## cubic GeC7 [#215], neutral Ge monovacancy, 64-atom supercell
DFT-PBE results
net spin moment of the cell: 2 μB
largest spin moment on one atom: 0.229 μB

## hexagonal LiNbO2 [#194], F atom occupying an O lattice site, 1 out of 16
DFT (r2SCAN) results
remark: doubtful
net spin moment of the cell: 0.120 μB
largest spin moment on one atom: 0.028 μB

## orthorhombic FeSe2, neutral Se-on-Fe antisite defect, 24-atom supercell
PBEsol+U results
net spin moment of the cell: 16 μB
largest spin moment on one atom: 2.550 μB

## Zn2Cd2Se3Te [P3m1], neutral Cd vacancy (next to 4 Se), 32-atom cell
DFT-PBEsol results
remark: doubtful
net spin moment of the cell: 0.332 μB
largest spin moment on one atom: 0.042 μB